First-principles data

Compound & Space group & measured & Method & Bulk modulus K [GPa] \\
\hline
tetragonal InPd$_2$Tb$_2$ & P4/mbm, tetragonal & - & DFT-r2SCAN & 93 \\
rock-salt CaO & Fm-3m & bulk modulus = 114.7 GPa (cubic) & r2SCAN+U & 117 \\
CdBe4Te5 & I-4m2 & - & DFT-r2SCAN & 55 \\
CdCl2-type nickel chloride & R-3m, rhombohedral & bulk modulus = 25.3 GPa & r2SCAN+rVV10 & 32 \\
tetragonal Ga$_3$GeRhY & I4mm, tetragonal & - & DFT-r2SCAN & 96 \\
tetragonal Bi$_2$La$_4$O & P4/nmm, tetragonal & - & r2SCAN+rVV10 & 61 \\
cubic CuPd$_5$Se$_8$ & F-43m, cubic & - & DFT-r2SCAN & 92 \\
tetragonal Mo$_2$O$_4$Sr & I4$_1$/amd, tetragonal & - & r2SCAN+U & 133 \\
hexagonal AlInS$_3$ & P6$_1$, hexagonal & - & DFT-r2SCAN & 32 \\
tetragonal Pd$_9$Ti$_2$Y & P4/mmm, tetragonal & - & DFT-r2SCAN & 173 \\
Zr3CBi & Cmcm & - & r2SCAN+rVV10 & 130 \\
La2Pd6P3 & P-62m & - & DFT-PBEsol & 141 \\